1. AuCuSn [I4/mmm]: GGA-PBEsol elastic stiffness c33 179.1 GPa, elastic stiffness c44 35.58 GPa, Hill-averaged Poisson ratio 0.358, longitudinal sound velocity vl (polycrystalline) 3.618 km s⁻¹, transverse acoustic velocity vT in polycrystalline form 1.701 km s⁻¹, Debye temperature from elastic constants 218.5 K
2. MoNi3Zn2 [P4/mmm, No. 123]: GGA-PBEsol elastic stiffness c33 238.0 GPa, elastic stiffness c44 136.1 GPa, Hill-averaged Poisson ratio 0.302, longitudinal sound velocity vl (polycrystalline) 5.813 km s⁻¹, transverse acoustic velocity vT in polycrystalline form 3.093 km s⁻¹, Debye temperature from elastic constants 450.9 K
3. Bi3GaIn2 [I-4m2, No. 119]: GGA-PBEsol elastic stiffness c33 51.17 GPa, elastic stiffness c44 19.65 GPa, Hill-averaged Poisson ratio 0.324, longitudinal sound velocity vl (polycrystalline) 2.838 km s⁻¹, transverse acoustic velocity vT in polycrystalline form 1.448 km s⁻¹, Debye temperature from elastic constants 146.6 K
4. Li2TlAsS4 [I-42m]: DFT-LDA elastic stiffness c33 42.59 GPa, elastic stiffness c44 9.60 GPa, Hill-averaged Poisson ratio 0.328, longitudinal sound velocity vl (polycrystalline) 3.641 km s⁻¹, transverse acoustic velocity vT in polycrystalline form 1.842 km s⁻¹, Debye temperature from elastic constants 223.7 K
5. Au3MoZn2 [P4/mmm, No. 123]: GGA-PBEsol elastic stiffness c33 202.6 GPa, elastic stiffness c44 71.83 GPa, isotropically averaged Drude plasma energy 6.273 eV, in-plane Drude plasma frequency 7.025 eV, intraband plasma frequency ωp (E ∥ c) 4.399 eV, ρ × λ (directional average) 9.813 10⁻¹⁶ Ω m²
6. ordered Mg0.5Zn0.5C2N2S2 [I-4, No. 82]: GGA-PBEsol elastic stiffness c33 2.27 GPa, elastic stiffness c44 2.65 GPa, Hill-averaged Poisson ratio 0.257, longitudinal sound velocity vl (polycrystalline) 1.969 km s⁻¹, transverse acoustic velocity vT in polycrystalline form 1.126 km s⁻¹, Debye temperature from elastic constants 132.9 K
7. AsNaS2 [R-3m, No. 166]: vdW-DF-cx elastic stiffness c33 74.29 GPa, elastic stiffness c44 30.89 GPa, Hill-averaged Poisson ratio 0.228, longitudinal sound velocity vl (polycrystalline) 5.295 km s⁻¹, transverse acoustic velocity vT in polycrystalline form 3.141 km s⁻¹, Debye temperature from elastic constants 377.7 K
8. SiYZn [I41md, No. 109]: GGA-PBEsol elastic stiffness c33 216.0 GPa, elastic stiffness c44 67.57 GPa, isotropically averaged Drude plasma energy 4.216 eV, in-plane Drude plasma frequency 4.215 eV, intraband plasma frequency ωp (E ∥ c) 4.218 eV, ρ × λ (directional average) 15.92 10⁻¹⁶ Ω m²
9. Ca3Si5 [P-62m]: GGA-PBEsol elastic stiffness c33 101.1 GPa, elastic stiffness c44 43.25 GPa, Hill-averaged Poisson ratio 0.179, longitudinal sound velocity vl (polycrystalline) 6.434 km s⁻¹, transverse acoustic velocity vT in polycrystalline form 4.021 km s⁻¹, Debye temperature from elastic constants 474.9 K
10. AsLaNRu [P4/nmm, No. 129]: HSE06 hybrid DFT elastic stiffness c33 337.1 GPa, elastic stiffness c44 80.33 GPa, Hill-averaged Poisson ratio 0.275, longitudinal sound velocity vl (polycrystalline) 5.874 km s⁻¹, transverse acoustic velocity vT in polycrystalline form 3.271 km s⁻¹, Debye temperature from elastic constants 421.3 K
11. strontium disilicide (SrSi2) [P63mc, No. 186]: GGA-PBEsol elastic stiffness c33 105.6 GPa, elastic stiffness c44 41.71 GPa, in-plane Drude plasma frequency 2.419 eV, intraband plasma frequency ωp (E ∥ c) 2.301 eV, ρ × λ (directional average) 53.32 10⁻¹⁶ Ω m², in-plane ρλ product 50.64 10⁻¹⁶ Ω m²
12. CuLaY4 [P4/mmm, No. 123]: HSE06 hybrid DFT elastic stiffness c33 65.73 GPa, elastic stiffness c44 27.21 GPa, Hill-averaged Poisson ratio 0.272, longitudinal sound velocity vl (polycrystalline) 3.725 km s⁻¹, transverse acoustic velocity vT in polycrystalline form 2.086 km s⁻¹, Debye temperature from elastic constants 221.3 K
13. La4Ga2O [I4/mmm]: HSE06 hybrid DFT elastic stiffness c33 81.42 GPa, elastic stiffness c44 19.43 GPa, Hill-averaged Poisson ratio 0.291, longitudinal sound velocity vl (polycrystalline) 4.032 km s⁻¹, transverse acoustic velocity vT in polycrystalline form 2.190 km s⁻¹, Debye temperature from elastic constants 239.8 K
14. CoGeN2 [P63/mmc, No. 194]: HSE06 hybrid DFT elastic stiffness c33 624.5 GPa, elastic stiffness c44 92.75 GPa, Hill-averaged Poisson ratio 0.348, longitudinal sound velocity vl (polycrystalline) 6.882 km s⁻¹, transverse acoustic velocity vT in polycrystalline form 3.326 km s⁻¹, Debye temperature from elastic constants 515.2 K
15. Mg3Sc4Hf [P4/mmm]: GGA-PBEsol elastic stiffness c33 70.53 GPa, elastic stiffness c44 55.23 GPa, Hill-averaged Poisson ratio 0.259, longitudinal sound velocity vl (polycrystalline) 5.007 km s⁻¹, transverse acoustic velocity vT in polycrystalline form 2.857 km s⁻¹, Debye temperature from elastic constants 334.0 K
16. AlPd2Sr [P63/mmc, No. 194]: GGA-PBEsol elastic stiffness c33 72.30 GPa, elastic stiffness c44 23.06 GPa, Hill-averaged Poisson ratio 0.291, longitudinal sound velocity vl (polycrystalline) 3.954 km s⁻¹, transverse acoustic velocity vT in polycrystalline form 2.147 km s⁻¹, Debye temperature from elastic constants 257.1 K
17. MoGeSi [P4/mmm]: GGA-PBEsol elastic stiffness c33 436.4 GPa, elastic stiffness c44 179.9 GPa, isotropically averaged Drude plasma energy 2.368 eV, in-plane Drude plasma frequency 2.135 eV, intraband plasma frequency ωp (E ∥ c) 2.774 eV, ρ × λ (directional average) 46.40 10⁻¹⁶ Ω m²
18. CuLiO4Sr2 [P4/mmm, No. 123]: SG4 elastic stiffness c33 181.3 GPa, elastic stiffness c44 48.80 GPa, Hill-averaged Poisson ratio 0.262, longitudinal sound velocity vl (polycrystalline) 5.922 km s⁻¹, transverse acoustic velocity vT in polycrystalline form 3.362 km s⁻¹, Debye temperature from elastic constants 473.4 K
19. Ba2Cd3Ge [R-3m, No. 166]: GGA-PBEsol elastic stiffness c33 61.72 GPa, elastic stiffness c44 22.23 GPa, Hill-averaged Poisson ratio 0.285, longitudinal sound velocity vl (polycrystalline) 3.148 km s⁻¹, transverse acoustic velocity vT in polycrystalline form 1.727 km s⁻¹, Debye temperature from elastic constants 191.0 K
20. CGe2Pb2Sn [I-4m2, No. 119]: r2SCAN meta-GGA elastic stiffness c33 80.47 GPa, elastic stiffness c44 35.42 GPa, Hill-averaged Poisson ratio 0.297, longitudinal sound velocity vl (polycrystalline) 3.544 km s⁻¹, transverse acoustic velocity vT in polycrystalline form 1.906 km s⁻¹, Debye temperature from elastic constants 213.1 K
21. Zr3ON [R-3]: GGA-PBEsol elastic stiffness c33 335.9 GPa, elastic stiffness c44 111.6 GPa, Hill-averaged Poisson ratio 0.260, longitudinal sound velocity vl (polycrystalline) 7.010 km s⁻¹, transverse acoustic velocity vT in polycrystalline form 3.991 km s⁻¹, Debye temperature from elastic constants 547.3 K
22. Al2CuLaZn [I-4m2, No. 119]: GGA-PBEsol elastic stiffness c33 125.2 GPa, elastic stiffness c44 1.76 GPa, isotropically averaged Drude plasma energy 5.200 eV, in-plane Drude plasma frequency 5.039 eV, intraband plasma frequency ωp (E ∥ c) 5.509 eV, ρ × λ (directional average) 12.87 10⁻¹⁶ Ω m²
23. Ag2F6Pt [R-3, No. 148]: GGA-PBEsol elastic stiffness c33 19.26 GPa, elastic stiffness c44 6.29 GPa, Hill-averaged Poisson ratio 0.379, longitudinal sound velocity vl (polycrystalline) 2.110 km s⁻¹
24. Zr4C2SSe [P-6m2]: GGA-PBEsol elastic stiffness c33 324.6 GPa, elastic stiffness c44 146.9 GPa, Hill-averaged Poisson ratio 0.221, longitudinal sound velocity vl (polycrystalline) 7.047 km s⁻¹, transverse acoustic velocity vT in polycrystalline form 4.218 km s⁻¹, Debye temperature from elastic constants 557.4 K
25. Cu4W [I4/m, No. 87]: GGA-PBEsol elastic stiffness c33 274.6 GPa, elastic stiffness c44 70.82 GPa, isotropically averaged Drude plasma energy 3.329 eV, in-plane Drude plasma frequency 3.355 eV, intraband plasma frequency ωp (E ∥ c) 3.276 eV, ρ × λ (directional average) 13.00 10⁻¹⁶ Ω m²
26. ordered K2NaAs0.5Sb0.5 [P-6m2, No. 187]: GGA-PBEsol elastic stiffness c33 29.00 GPa, elastic stiffness c44 8.67 GPa, Hill-averaged Poisson ratio 0.238, longitudinal sound velocity vl (polycrystalline) 3.503 km s⁻¹, transverse acoustic velocity vT in polycrystalline form 2.055 km s⁻¹, Debye temperature from elastic constants 208.8 K
27. As2BiLa3 [P-3m1, No. 164]: r2SCAN meta-GGA elastic stiffness c33 99.76 GPa, elastic stiffness c44 50.09 GPa, Hill-averaged Poisson ratio 0.250, longitudinal sound velocity vl (polycrystalline) 4.093 km s⁻¹, transverse acoustic velocity vT in polycrystalline form 2.363 km s⁻¹, Debye temperature from elastic constants 246.0 K
28. Ir3Sc2Zn [P-3m1, No. 164]: HSE06 hybrid DFT elastic stiffness c33 317.8 GPa, elastic stiffness c44 79.76 GPa, Hill-averaged Poisson ratio 0.303, longitudinal sound velocity vl (polycrystalline) 4.835 km s⁻¹, transverse acoustic velocity vT in polycrystalline form 2.571 km s⁻¹, Debye temperature from elastic constants 343.5 K
29. BiI6In2Rb [R3, No. 146]: HSE06 hybrid DFT elastic stiffness c33 11.19 GPa, elastic stiffness c44 3.69 GPa, Hill-averaged Poisson ratio 0.408, longitudinal sound velocity vl (polycrystalline) 1.690 km s⁻¹, transverse acoustic velocity vT in polycrystalline form 0.666 km s⁻¹, Debye temperature from elastic constants 60.90 K
30. MoRu3Si4 [R3, No. 146]: GGA-PBEsol elastic stiffness c33 436.6 GPa, elastic stiffness c44 80.73 GPa, Hill-averaged Poisson ratio 0.305, longitudinal sound velocity vl (polycrystalline) 6.783 km s⁻¹, transverse acoustic velocity vT in polycrystalline form 3.591 km s⁻¹, Debye temperature from elastic constants 506.1 K
31. Al6CaPd [P4/mmm, No. 123]: GGA-PBEsol elastic stiffness c33 124.0 GPa, elastic stiffness c44 42.73 GPa, Hill-averaged Poisson ratio 0.295, longitudinal sound velocity vl (polycrystalline) 6.230 km s⁻¹, transverse acoustic velocity vT in polycrystalline form 3.357 km s⁻¹, Debye temperature from elastic constants 417.6 K
32. Ti3HfIn2 [P4/mmm]: GGA-PBEsol elastic stiffness c33 146.9 GPa, elastic stiffness c44 87.55 GPa, isotropically averaged Drude plasma energy 3.648 eV, in-plane Drude plasma frequency 4.109 eV, ρ × λ (directional average) 12.47 10⁻¹⁶ Ω m², in-plane ρλ product 9.648 10⁻¹⁶ Ω m²